Simulation summary

1. Tl2TaNbO2Br8 in P1: MACE-MPA-0 (machine-learned potential) (remark: doubtful: it includes the strain energy of another functional's geometry) energy of mixing ΔE_mix (reference states: TlNbOBr4 and TlTaOBr4, both in space group C2) 0.969 meV/atom